formula, space group, system, experiment, theory, remark, result
CuAuZn3, "P21/m, monoclinic", -, -, r²SCAN, -, Au-site Vzz 13.8 ×10²¹ V/m²; EFG asymmetry (Au) 0.55
Pd3Au2Zn2, "R-3m, rhombohedral", -, -, r²SCAN, -, Au-site Vzz -7.77 ×10²¹ V/m²; EFG asymmetry (Au) 0.01; magnitude of CQ(Au) 103 MHz; highest zero-field quadrupole resonance frequency of the Au nuclei 51.4 MHz
CuZnAuO4, "Imma, orthorhombic", -, -, r2SCAN+U, -, Au-site Vzz -9.78 ×10²¹ V/m²; EFG asymmetry (Au) 0.16; magnitude of CQ(Au) 129 MHz; highest zero-field quadrupole resonance frequency of the Au nuclei 65.0 MHz
CaIn(PO4)2, C2/m, -, -, r²SCAN, -, C46 3.0 GPa
La2AuP2O, "C2/m, monoclinic", -, -, r²SCAN, -, Au-site Vzz 55.7 ×10²¹ V/m²; EFG asymmetry (Au) 0.38; magnitude of CQ(Au) 737 MHz; highest zero-field quadrupole resonance frequency of the Au nuclei 377 MHz
ZrSiTe (zirconium silicon telluride), "P4/nmm, tetragonal", p-type conduction, -, r2SCAN+SOC, "The undoped crystal's own electrons and holes change the coefficient by 10 μV/K or more up to 10²¹ per cm³ at 300 K, up to 10²¹ at 600 K and up to 10²¹ at 900 K, and the second set's often at heavier doping and lower temperature too. Those values, of which some even have their sign reversed, hang on the overlap, and on giving electrons and holes the same relaxation time. r2SCAN can close a real gap. HSE06 gives these bands no gap", thermopower at 900 K for a doping level of 1e+21 cm⁻³ -2 uV/K
Sr3In4Pb, "Cmcm, orthorhombic", -, -, r2SCAN+SOC, "The undoped crystal's own electrons and holes change the coefficient by 10 μV/K or more up to 10²⁰ per cm³ at 300 K, up to 10²¹ at 600 K and up to 10²¹ at 900 K, and the second set's often at heavier doping and lower temperature too. Those values hang on the overlap, and on giving electrons and holes the same relaxation time. r2SCAN can close a real gap. HSE06 gives these bands no gap", intrinsic thermopower at 300 K 1 uV/K; intrinsic thermopower at 600 K 2 uV/K; intrinsic thermopower at 900 K 3 uV/K
Ni4Pt4Cu, "I4/mmm, tetragonal", -, -, r²SCAN, -, EFG asymmetry (Ni) 0.01; Pt-site Vzz -4.82 ×10²¹ V/m²; EFG asymmetry (Pt) 0.98
CdI2-type titanium(IV) telluride, -, -, "formation enthalpy = -50.9 kcal/mol, or -0.736 eV/atom", r2SCAN0, -, E_f -0.9 eV/atom
InSbSe, "Cm, monoclinic", -, -, r2SCAN+rVV10, -, root-mean-square displacement of In along one axis at 0 K 0.044 Å; root-mean-square displacement of Sb along one axis at 0 K 0.041 Å; root-mean-square displacement of Se along one axis at 0 K 0.048 Å
Cr2TaO6, "P-31m, trigonal", -, -, HSE06, -, largest absolute integrated magnetization in any Cr atomic sphere 2.50 Bohr magnetons
LaMg3As3, "P63/mmc, hexagonal", p-type conduction, -, HSE06+SOC, -, maximum S²σ/τ at 300 K 6.8 ×10¹⁰ W/(m K² s); maximum S²σ/τ at 600 K 13 ×10¹⁰ W/(m K² s); maximum S²σ/τ at 900 K 28 ×10¹⁰ W/(m K² s)
CeTa2VO8, "C2/m, monoclinic", -, -, HSE06, -, calculated band gap Eg 1.4 eV
MnMoF6, "P-1, triclinic", -, -, r2SCAN+SOC, -, μ_orb of Mn (spins ∥ [1 −0.69 −0.30]) 0.003 Bohr magnetons; μ_orb of Mo (spins ∥ [1 −0.69 −0.30]) -0.145 Bohr magnetons; μ_orb of Mn (spins ∥ [0.38 −0.03 1]) 0.001 Bohr magnetons; μ_orb of Mo (spins ∥ [0.38 −0.03 1]) -0.140 Bohr magnetons
Sc2Pt2CuZn, "Ibam, orthorhombic", -, -, r²SCAN, -, Pt-site Vzz -8.94 ×10²¹ V/m²; EFG asymmetry (Pt) 0.24
HfCoPtZn, "F-43m, cubic", -, -, r2SCAN+SOC, -, orbital magnetic moment of platinum with spins along the b axis 0.009 Bohr magnetons